Calculations on Cd2 Ge1 Hf1 Li4 S8 (space group Pm, monoclinic) (under 0.5 GPa pressure) with DFT (PBE) yield a calculated Eg^dir of 2.568 eV. Calculations on Mg3ZnS3Se (space group Pm) with r2SCAN meta-GGA yield a D_calc of 2.870 g/cm3, a mean nearest-neighbour (NN) spacing of 2.408 Å, a lattice parameter a of 6.487 Å, a b-axis lattice constant of 4.021 Å, a unit-cell edge length c of 6.951 Å and an angle between the a and c axes of the conventional cell of 90.18 deg. With SevenNet-0+D3(BJ) (machine-learned potential), we obtain for ordered GaAs0.25Sb0.75 (space group Amm2, orthorhombic) (-1% strain applied along the [010] axis) an E(ε) − E(0) of 0.399 meV per atom and a tension-positive uniaxial stress of -0.463 GPa. With DFT (PBEsol), we obtain for Se1 Te1 (space group P4/mmm, tetragonal) (remark: without LO-TO splitting) a highest phonon wavenumber at q = 0 (without LO–TO splitting) of 150 cm⁻¹.